Computed values

the Ti-Fe-Al compound Ti2FeAl3 (P63/mmc) was studied in r²SCAN, where its mass density equals 4.28 g/cm3, its formation energy with respect to competing phases equals 45 meV/atom, its cohesive energy equals 4.51 eV/atom and its DOS at E_F equals 0.70 per eV per atom.